First-principles data

Formula, Space group, Method, Remark, Result
FrK2Ag3P2, R-3m, r²SCAN+rVV10 shifted to the HSE06 gap, -, n(E ⊥ c) at 589 nm 3.52; index of refraction along c at a wavelength of 589 nm 3.08
PtPdZr₄, "Cmmm, No. 65", DFT-r2SCAN, -, theoretical SOC-corrected band gap 0.00 eV
PdNi₃TiZr₂As₄, "Pm, No. 6", DFT-r2SCAN, -, average Bader volume of Zr 13.7 Å³; average Bader volume of Ti 10.7 Å³; average Bader volume of Ni 13.1 Å³; average Bader volume of Pd 17.2 Å³; average Bader volume of As 20.7 Å³
V₂SrNa₂O₇, "R32, No. 155", DFT-r2SCAN, -, main component V_zz of the EFG tensor at Na 2.41 ×10²¹ V/m²; sodium electric field gradient (EFG) asymmetry parameter 0.00; magnitude of the Na quadrupole coupling constant 6.06 MHz; highest pure quadrupole resonance frequency of sodium 3.03 MHz; main component V_zz of the EFG tensor at Sr -3.93 ×10²¹ V/m²; strontium electric field gradient (EFG) asymmetry parameter 0.00
Sc₆SiS₅, "C2/m, No. 12", DFT-r2SCAN, -, second-order elastic constant C11 176 GPa; second-order elastic constant C12 51.4 GPa; second-order elastic constant C13 66.1 GPa; second-order elastic constant C22 175 GPa; second-order elastic constant C23 68.6 GPa; second-order elastic constant C33 157 GPa
GaIrFeTa, "F-43m, No. 216", DFT-r2SCAN, "metallic, and in good metals electrons carry most of the heat", B/G 2.79; longitudinal wave velocity 4.80 km s⁻¹; sound velocity v_T (shear mode) 2.36 km s⁻¹; Debye velocity 2.65 km s⁻¹; characteristic Debye temperature Θ 325 K; minimum lattice contribution to the thermal conductivity 0.90 W/m-K
InZrCu₂, "Fm-3m, No. 225", DFT-r2SCAN, "metallic, and in good metals electrons carry most of the heat", electronic part of the thermal conductivity at 300 K derived from the electrical resistivity via the W–F law 48 W/m-K; B/G 2.32; longitudinal wave velocity 4.92 km s⁻¹; sound velocity v_T (shear mode) 2.57 km s⁻¹; Debye velocity 2.88 km s⁻¹; characteristic Debye temperature Θ 338 K; minimum lattice contribution to the thermal conductivity 0.87 W/m-K
AgLa₂LiO₂Se₂, "P-4m2, No. 115", DFT-r2SCAN, -, hole effective mass in the ab plane 0.58 m₀; hole effective mass along the c axis 2.0 m₀
BaCuBi, P63/mmc, r²SCAN+rVV10, -, unscreened plasma frequency 0.49 eV; Fermi velocity v_F (rms) 2.89 ×10⁵ m/s; ρ_0λ product 712 ×10⁻¹⁶ Ω m²; smallest principal plasma frequency 0.28 eV; largest principal value of ω_p 0.57 eV; resistivity scaling figure of merit ρλ for the best axis 572 ×10⁻¹⁶ Ω m²
K2Hg2CdTe4, C2/m, r²SCAN+rVV10, -, cell volume per atom 33.1 Å^3/atom
Zn₈La₃, "Immm, No. 71", DFT-r2SCAN, -, ρ × λ (worst axis) 25.6 ×10⁻¹⁶ Ω m²; transport spin polarization P_t 2 %
Al₁₃Au₉Ca₄, "P-6m2, No. 187", DFT-r2SCAN, -, avg. Bader charge (Ca) 1.43 e; avg. Bader charge (Au) -2.99 e; avg. Bader charge (Al) 1.63 e